With DD-PBE0 on HSE06 geometries, we obtain for a vacancy of Ge next to a vacancy of Ge in diamond-cubic Ge [Fd-3m] (at the measured lattice, charge -1, spin 1/2, about Cs symmetry, nucleus: Ge with 4 Ge at 2.45 to 2.50 Å, 4.48 Å from the atom with the most spin, mean of 2 alike) (remark: this charge is never the stable one; may be spin-contaminated; the isotropic part lacks core polarization) an isotropic ⁷³Ge hyperfine coupling a of -4.45 MHz and an axial ⁷³Ge hyperfine coupling b (A∥ = a + 2b) of -0.69 MHz.

Calculations on an oxygen divacancy in alpha-quartz GeO₂ (charge -1, spin 1/2, about C2 symmetry, nucleus: Ge with 3 O at 1.80 to 1.82 Å, 2.74 Å from the atom with the most spin, mean of 2 alike) with HSE06 (remark: the isotropic part lacks core polarization) yield an isotropic ⁷³Ge hyperfine coupling a of -423 MHz and an axial ⁷³Ge hyperfine coupling b (A∥ = a + 2b) of -6.32 MHz.

Calculations on the F interstitial in zinc-blende SiGe (an ordered alloy, charge 0, spin 1/2, about Cs symmetry, nucleus: Ge with 1 F at 2.20 Å and 3 Si at 2.36 Å, with the most spin) with HSE06 (remark: this charge is never the stable one; the isotropic part lacks core polarization) yield an isotropic ⁷³Ge hyperfine coupling a of -78.2 MHz and an axial ⁷³Ge hyperfine coupling b (A∥ = a + 2b) of -16.3 MHz.